Calculated properties

Li2PbSnS2Se2 (P2), P2 order with 44% unlike pairs | PBEsol (remark: doubtful) | mean electron effective mass 0.28 m_e
PdS2Br6 (P-1), at 8 GPa | optB88-vdW (remark: doubtful: the gap is so narrow that the bands may be inverted) | mean electron effective mass 0.32 m_e
SnGeS4 (P-42c) | HSE06 (remark: doubtful) | mean electron effective mass 0.26 m_e
MgAg2ZrSe4 (I-4), +3.6% biaxial strain in the (001) plane, other dimensions held | rMS-RPBEl (remark: doubtful) | mean electron effective mass 0.70 m_e
NaBaLaBr6 (P3), +1% biaxial strain in the (0001) plane | HSE06 (remark: doubtful: the differences between the cells may be largely numerical noise or rounding) | mean electron effective mass 1.23 m_e
C4H10N2O4 (Pccn) | HSE06+D3(BJ) | mean electron effective mass 2.84 m_e
C10H24Cu2N4O8 (P-1) | MVS (remark: not the ground state; doubtful) | mean electron effective mass 3.42 m_e
Mn3WO6 (R-3), -0.5% uniaxial strain along [11-20] | rSCAN (remark: not the ground state; doubtful) | mean electron effective mass 1.79 m_e
C10H8Cl2CuI2N2 (P-1), +0.5% uniaxial strain along [100] | HSE06+D3(BJ) (remark: doubtful) | mean electron effective mass 2.83 m_e
BaAl2ZrO6 (P21/c), at 2.5 GPa | r2SCAN+rVV10 (remark: doubtful) | mean electron effective mass 0.92 m_e
RbYBiH (R3m), on the lattice of RbInBiH | MS2 (remark: doubtful) | mean electron effective mass 1.78 m_e
Rb2Na2Pb4SbAs3 (Cm), +1% biaxial strain in the (001) plane | PBEsol (remark: doubtful: the gap is so narrow that the bands may be inverted) | mean electron effective mass 0.25 m_e
Tl2SrZn2S4 (C2/m) | MVS | mean electron effective mass 0.42 m_e
BN (P-6m2), +3% uniaxial strain along [1-100] | HSE06 | mean electron effective mass 0.70 m_e
Sr3Hf2S7 (I4/mmm) | HSE06 | mean electron effective mass 0.26 m_e
hexagonal HgO, -0.75% biaxial strain in the (10-10) plane | HSE06+D3 | mean electron effective mass 1.23 m_e